We ran r2SCAN + T-matrix and Boltzmann transport on the Ta_C defect in 3C-SiC (F-43m) (charge +1, Ta relaxed off the site, no free-carrier scattering, 1e20 defects/cm³) (remark: this method missed its lab check on dopants that give free carriers; the defect's scattering is probably a little low; may not be converged in the phonon mesh) and found that its phonon thermal conductivity degradation (T = 300 K) is 74 % and its excess thermal resistivity at room temperature is 5.7 m K/kW.